Computed values

SevenNet-0 (machine-learned potential) gives orthorhombic GaIn₂Zn₉Ca₃ (Fmm2) (remark: doubtful: the cell and its end members may not have kept one structure) an energy of mixing from CaZn3Ga and CaZn3In in the I4mm structure of 0.887 meV/atom.